Simulation summary

At the PW91 level, trigonal CrHfSb$_2$ [P-3m1, no. 164] (remark: not the ground state) shows a D(E) averaged from about 0.2 eV below to about 0.2 eV above E$_F$ of 0.606 states/eV per atom, an average v$_F$ of 3.969 10⁵ m/s, a spin polarisation in the vicinity of the Fermi level of 32.16 % and a maximum atom-resolved spin moment of 3.450 Bohr magnetons. At the GGA-PBE level, tetragonal FeMnNi$_6$ [P4/mmm, no. 123] shows a D(E) averaged from about 0.2 eV below to about 0.2 eV above E$_F$ of 0.648 states/eV per atom, a spin polarisation in the vicinity of the Fermi level of -40.64 % and a maximum atom-resolved spin moment of 3.525 Bohr magnetons. At the GGA-PBEsol level, tetrataenite (FeNi) (+1% (001) biaxial strain) shows a D(E) averaged from about 0.2 eV below to about 0.2 eV above E$_F$ of 0.646 states/eV per atom, an average v$_F$ of 4.551 10⁵ m/s, a spin polarisation in the vicinity of the Fermi level of -37.97 %, a maximum atom-resolved spin moment of 2.563 Bohr magnetons, a strain energy of 1.759 meV per atom and an average in-plane stress (tensile positive) of 2.833 GPa. When unstrained Fe0.5Ni0.5 (alloy, Fm-3m) is measured, the ordered moment is 2.54 μB (single crystal, for Fe, 300 K, disordered, neutron scattering). At the DFT-LDA level, orthorhombic Si$_2$TiZr [Cmmm, no. 65] (remark: doubtful) shows a D(E) averaged from about 0.2 eV below to about 0.2 eV above E$_F$ of 0.521 states/eV per atom.